Simulation summary

Hf6Zn7 [R-3m] by r²SCAN (remark: metallic, and in good metals electrons carry most of the heat) -> Pugh's ductility index (B/G) 1.71, longitudinal elastic wave velocity (v_l) 4.32 km s⁻¹, shear-wave speed c_s 2.47 km s⁻¹, average sound speed v_avg 2.75 km s⁻¹, Debye temp. 317 K, minimal lattice thermal conductivity (k_min) 0.77 W/mK
Ba2CaAu3Bi4 [#115] by r2SCAN+rVV10 (remark: metallic, and in good metals electrons carry most of the heat) -> Pugh's ductility index (B/G) 2.78, longitudinal elastic wave velocity (v_l) 2.87 km s⁻¹, shear-wave speed c_s 1.41 km s⁻¹, average sound speed v_avg 1.59 km s⁻¹, Debye temp. 152 K, minimal lattice thermal conductivity (k_min) 0.33 W/mK